First-principles data

As2 Hg1 K4(10-11) (R-3m), K-terminated, with K and As beneath, from the bulk band edges | HSE06 | electron affinity 1.16 eV